DFT results

r2SCAN run on Zr3Nb3Ir2 (space group R32) finished: phonon-limited in-plane resistivity ρ_ab at 300 K = 37.91 uOhm cm, ρ_ph(300 K) along c = 37.64 uOhm cm, electron-phonon coupling constant λ = 0.448, electron mean free path at 300 K = 3.900 nm
PBEsol run on SrRh2Ge2 (space group I4/mmm) finished: phonon-limited in-plane resistivity ρ_ab at 300 K = 20.06 uOhm cm, ρ_ph(300 K) along c = 10.07 uOhm cm, electron-phonon coupling constant λ = 0.213, electron mean free path at 300 K = 14.34 nm
r2SCAN run on Ti3HfCN3 (space group I4mm) finished: phonon-limited in-plane resistivity ρ_ab at 300 K = 16.66 uOhm cm, ρ_ph(300 K) along c = 37.91 uOhm cm, electron-phonon coupling constant λ = 0.600, electron mean free path at 300 K = 4.816 nm
r2SCAN run on Y2Rh3Ge (space group R-3m) finished: phonon-limited in-plane resistivity ρ_ab at 300 K = 40.52 uOhm cm, ρ_ph(300 K) along c = 16.34 uOhm cm, electron-phonon coupling constant λ = 0.456, electron mean free path at 300 K = 5.635 nm
PBEsol run on Ir5Rh (space group P4/mmm) finished: phonon-limited in-plane resistivity ρ_ab at 300 K = 4.939 uOhm cm, ρ_ph(300 K) along c = 5.596 uOhm cm, electron-phonon coupling constant λ = 0.391, electron mean free path at 300 K = 8.414 nm
PBEsol run on AlB2P3 (space group P3m1), at a pressure of 5 GPa (remark: doubtful) finished: phonon-limited in-plane resistivity ρ_ab at 300 K = 85.16 uOhm cm, ρ_ph(300 K) along c = 142.2 uOhm cm, electron-phonon coupling constant λ = 0.343, electron mean free path at 300 K = 5.987 nm
r2SCAN run on TiWCAs (space group P63mc) finished: phonon-limited in-plane resistivity ρ_ab at 300 K = 34.09 uOhm cm, ρ_ph(300 K) along c = 25.28 uOhm cm, electron-phonon coupling constant λ = 0.638, electron mean free path at 300 K = 4.155 nm
r2SCAN run on TiPtRhZn (space group I-4m2) finished: phonon-limited in-plane resistivity ρ_ab at 300 K = 38.18 uOhm cm, ρ_ph(300 K) along c = 4.662 uOhm cm, electron-phonon coupling constant λ = 0.218, electron mean free path at 300 K = 12.19 nm